First-principles data

Q: What does r2SCAN meta-GGA give for SrNi$_{5}$Ge$_{3}$ (Cmcm, no. 63)?
A: The V/N is 15.0 Å^3/atom.

Task: estimate the r2SCAN+rVV10 result for Cd$_{3}$Ga$_{2}$Cl$_{8}$ (C2/m, no. 12).
Answer: V/N 27.3 Å^3/atom